HSE06 run on GaPdCuGeSe₄ (I-4) finished: calculated band gap = 0.00 eV
r²SCAN run on KScW₂O₈ (potassium scandium double tungstate) (C2/m) finished: calculated band gap = 3.62 eV
PBE run on wurtzite cadmium(II) sulfide finished: calculated band gap = 1.11 eV [observed: band gap = 2.4 eV (greenockite)]
HSE06 run on W₄Si₈N₁₆Se₃ (P1) finished: calculated band gap = 2.06 eV
PBE run on In₂Au₃PtDy₂ (P-4m2) (remark: 4f levels left out) finished: calculated band gap = 0.00 eV
HSE06 run on BaZr(BO3)2 (R-3) finished: calculated band gap = 6.06 eV
r²SCAN+U run on CaPdF6 (R-3) finished: calculated band gap = 2.70 eV
HSE06 run on LiKS₂O₇ (C2) finished: calculated band gap = 7.51 eV